r2SCAN run on Ac3NpO7 (Cmcm) finished: electron effective mass for density of states calculations = 5.2 m₀, CB effective density of states at 300 K = 3e+20 per cm³, energy difference from the first conduction band to the next with the same spin = 0.01 eV, exchange splitting between the conduction band minima of the two spin channels = 0.47 eV, m_h* = 5.6 m₀, density-of-states mass m_d* for holes = 3.0 m₀
r2SCAN run on LaNiIr2 (R-3m) finished: intensity reflection coefficient at 450 nm = 58 %, intensity reflection coefficient at 550 nm = 64 %, intensity reflection coefficient at 633 nm = 66 %, intensity reflection coefficient at 650 nm = 67 %
HSE06 run on (NO2)2(S3O10) (Cc) finished: calculated minimum direct energy gap = 4.03 eV, calculated E_gap with SO coupling = 4.03 eV
r²SCAN+U run on MgCoO3 (P-1) finished: second-order elastic constant C24 = -6.4 GPa, second-order elastic constant C25 = -1.6 GPa, second-order elastic constant C26 = 5.0 GPa, second-order elastic constant C34 = -2.7 GPa, second-order elastic constant C35 = -4.2 GPa, second-order elastic constant C36 = 1.5 GPa
r2SCAN run on PuS (R-3m) finished: interband ε_2 at 0.5 eV = 16, interband ε_2 at 0.75 eV = 35, interband ε_2 at 1 eV = 30, interband ε_2 at 1.25 eV = 32, interband ε_2 at 1.5 eV = 18, interband ε_2 at 2 eV = 13
r²SCAN+U+rVV10 run on MnScInBr6 (P312) finished: splitting between the top valence band and the next same-spin band = 0.54 eV
r2SCAN run on MoMnSi (P-62m) finished: shear modulus = 112 GPa, E-modulus = 279 GPa, Poisson coefficient = 0.25, density = 7.33 g/cm³, bulk modulus −V(∂P/∂V) = 185 GPa, A^U = 0.34
r2SCAN run on Ti2Ru (Cmcm) finished: volume = 15.2 Å^3/atom
r2SCAN run on La2GeWO8 (I-4) finished: closest Ge–O contact distance = 1.78 angstrom, closest W–O contact distance = 1.79 angstrom, closest La–O contact distance = 2.50 angstrom
r2SCAN run on HfZrSi (P-62m) finished: magnitude of the Zr quadrupole coupling constant = 11.0 MHz, highest zero-field quadrupole resonance frequency of the Zr nuclei = 2.99 MHz
r2SCAN run on Y2Ir4SnGe3 (P-4m2) finished: DOS at the Fermi level = 0.45 per eV per atom
r2SCAN run on Mn5Pt6Ga (Immm) finished: J_s = 0.29 T, Fermi-level spin polarization = 0.0 %